At the r2SCAN+rVV10 level, In4SnBi2Te in I-42m, tetragonal shows a ρ of 6.32 g/cm³, an energy above the convex hull of competing phases of 12 meV atom⁻¹, an atomisation energy per atom of 2.82 eV/atom and a density of states at the Fermi level of 0.00 per eV per atom.
According to r2SCAN+rVV10, YAu3Te3 in R-3 has a ρ of 9.46 g/cm³, an energy above the convex hull of competing phases of 148 meV atom⁻¹ and an atomisation energy per atom of 3.78 eV/atom.
At the r²SCAN level, NiCo3Ge6Te6 in R-3 shows a ρ of 7.11 g/cm³, an energy above the convex hull of competing phases of 23 meV atom⁻¹, an atomisation energy per atom of 3.61 eV/atom and a density of states at the Fermi level of 0.24 per eV per atom.
At the r2SCAN+U level, CuVO2 in C2/m, monoclinic shows a ρ of 5.42 g/cm³ and an energy above the convex hull of competing phases of 44 meV atom⁻¹.
At the r2SCAN+rVV10 level, Zr2SbSe6 in P-31m shows a ρ of 5.46 g/cm³, an energy above the convex hull of competing phases of 62 meV atom⁻¹, an atomisation energy per atom of 4.52 eV/atom and a density of states at the Fermi level of 0.32 per eV per atom.
According to r2SCAN+rVV10, Sc2Hf3N6 in C2/m, monoclinic (no spin) has a ρ of 9.47 g/cm³, an atomisation energy per atom of 7.07 eV/atom and a density of states at the Fermi level of 0.192 per eV per atom.
At the r²SCAN level, Ca4AgZn3 in Pmm2, orthorhombic shows a ρ of 3.65 g/cm³, an energy above the convex hull of competing phases of 7 meV atom⁻¹, an atomisation energy per atom of 2.22 eV/atom and a density of states at the Fermi level of 0.69 per eV per atom.
At the r2SCAN+rVV10 level, PtThTe in P4/nmm, tetragonal shows a ρ of 11.77 g/cm³, an energy above the convex hull of competing phases of 40 meV atom⁻¹, an atomisation energy per atom of 6.32 eV/atom and a density of states at the Fermi level of 0.29 per eV per atom.
According to r²SCAN, Ni4Pt2In2N in P4/mmm, tetragonal has a ρ of 12.27 g/cm³, an energy above the convex hull of competing phases of 62 meV atom⁻¹, an atomisation energy per atom of 4.61 eV/atom and a density of states at the Fermi level of 0.54 per eV per atom.
According to r²SCAN, La17PaZn18Si18 in P-62m, hexagonal has a ρ of 5.87 g/cm³, an energy above the convex hull of competing phases of 9 meV atom⁻¹, an atomisation energy per atom of 4.10 eV/atom and a density of states at the Fermi level of 0.55 per eV per atom.
At the r2SCAN+U level, VP2O6 in C2/c, monoclinic shows a ρ of 3.13 g/cm³ and an energy above the convex hull of competing phases of 13 meV atom⁻¹.
According to r²SCAN, eta-carbide Mo6Ni6C has a ρ of 9.84 g/cm³, an energy above the convex hull of competing phases of -5 meV atom⁻¹, an atomisation energy per atom of 5.39 eV/atom and a density of states at the Fermi level of 0.96 per eV per atom.